Calculated properties

Al (Fm-3m), random distribution of Sb on the Al sublattice, concentration of 2.9 per 100 host sites
functional: PBEsol
shortest distance from Sb to the nearest Sb: 3.15 Å
shortest distance from Sb to the nearest Al: 2.83 Å
shortest distance from Al to the nearest Al: 2.73 Å